DFT (r2SCAN) run on clinoenstatite-type magnesium metagermanate finished: m_h* along the heaviest direction = 7.75 m_0, VB1–VB2 splitting at the VBM = 0.58 eV, minimum energy separation to the next conduction band for states near the CBM = 2.11 eV, minimum splitting between the top two valence bands near the VBM = 0.42 eV, magnitude of the exchange splitting of the conduction band edge = 0.00 eV, energy separation between the VBM and the opposite-spin valence band edge = 0.00 eV
DFT (PBEsol) run on NiTeZr (F-43m) finished: volume = 19 A^3/atom
time-dependent LDA run on B4CTc3 (P-6m2) finished: main peak position of the TDDFT energy-loss function = 27.9 eV
DFT (r2SCAN) run on cadmium carbodiimide (R-3m) finished: ion-clamped dielectric constant (r²SCAN) = 4.14